First-principles data

When one He atom in amorphous GeO2 network (lowest-energy site in one cell, centered 2.9 Å from the nearest atom of the pristine glass, shortest contact He–O 2.93 Å) is calculated with r²SCAN on r²SCAN+rVV10 geometries (remark: not checked against measurements; a learned potential made the glass), the solution energy (relative to the free gas, negative if bound) is 0.01 eV.
We ran HSE06 on r²SCAN geometries on one excess Ir atom in hydrogenated a-SiCN at 21 at.% H (+3 charge state, Fermi level at the middle of the gap, averaged over supercells using the most stable site in each) (remark: not checked against measurements; the glass is a bond-switching model; the guest binds to a flaw of the glass in some cells) and found that its solution energy relative to an isolated Ir atom is -3.42 eV.
We ran RPBE on r²SCAN geometries on Mn(N) in VN (P-6m2) (chemical-potential range limited by precipitation of the pure elements or by vacancies forming spontaneously, without other compounds as competing phases) (remark: not checked against measurements) and found that its Mn impurity formation energy in the V-rich limit, referenced to bulk Mn is 4.42 eV and its Mn impurity formation energy in the N-rich limit, referenced to bulk Mn is 6.36 eV.
When one triplet O2 molecule in amorphous GeS2 network (lowest-energy site in one cell, centered 2.77 Å from the nearest atom of the pristine glass, shortest contact O–S 3.29 Å) is calculated with PBE0-D3(BJ) on r²SCAN+rVV10 geometries (remark: not checked against measurements; a learned potential made the glass; the search can miss sites where the gas takes an electron or reacts), the solution energy (relative to the free gas, negative if bound) is -0.23 eV.
When Cu on Al's site in IrAl (Pm-3m) is calculated with r²SCAN (remark: not checked against measurements; the ideal crystal is unstable in this method; may not be converged with the cell's size), the solution energy of Cu relative to bulk Cu and bulk Al is 1.28 eV.
We ran DD-PBE0 on r²SCAN geometries on interstitial Rh in amorphous TeO2 (+2 charge state, Fermi level at the middle of the gap, averaged over supercells using the most stable site in each) (remark: not checked against measurements; a learned potential made the glass) and found that its solution energy relative to an isolated Rh atom is -3.45 eV.
When Os(i) in Ti2CN (I41/amd) (ordered phase of the alloy) is calculated with RPBE on r²SCAN geometries (remark: not checked against measurements), the solution energy of Os relative to bulk Os is 9.42 eV.
When Rh on Al's site in Ta2AlC (P63/mmc) is calculated with RPBE on r²SCAN geometries (remark: not checked against measurements), the solution energy of Rh relative to bulk Rh and bulk Al is 0.21 eV.